First-principles data

According to AM05, ordered CdSe0.25Te0.75 (R3m) has an energy relative to the Pm structure of 2.54 meV/atom.
At the DFT-PBEsol level, Na2TaNbO6 (Pmm2) shows an energy relative to the Pm structure of 0.30 meV/atom.
At the Tersoff (force field) level, 2H-Si0.5Ge0.5 shows an energy relative to the Pm structure of 0.68 meV/atom.
According to DFT-PBE, AuPt (Pm-3m) (remark: doubtful: it includes the strain energy of another functional's geometry) has an energy relative to the Pm structure of 59.83 meV/atom.
At the PET-OMat-S (machine-learned potential) level, ordered Si0.5Sn0.5 (P6_3mc) shows an energy relative to the Pm structure of -21.81 meV/atom.
At the DFT (LDA) level, ordered In0.75Ga0.25N (P6_3mc) (remark: doubtful: it includes the strain energy of another functional's geometry) shows an energy relative to the Pm structure of -17.43 meV/atom.
At the TPSS level, ordered Cd0.5Zn0.5S (P3m1) (remark: doubtful: it includes the strain energy of another functional's geometry) shows an energy relative to the Pm structure of 2.53 meV/atom.
At the AM05 level, wurtzite CGe (P6_3mc) (remark: doubtful: it includes the strain energy of another functional's geometry) shows an energy relative to the Pm structure of -345.7 meV/atom.